DFT results

formula; system; theory; remark; Hf-H bond distance [Å]; smallest bond length d(Hf–C) [Å]; maximum Hf–C bond length [Å]; Hf-Cl bond distance [Å]; shortest Hf–Ru bond length to the surface [Å]; longest Hf–Ru(surf) bond length [Å]
bare (0001)-oriented ruthenium surface; Hf atom (bonded to H, 6 C and 2 Cl, and to 3 Ru of the surface) of intact adsorbed HfCp2Cl2, at a coverage of 0.99/nm²; r2SCAN+rVV10; partly dissociated, with a bond stretched by over 18%; 2.15; 2.51; 2.66; 2.56; 2.58; 3.22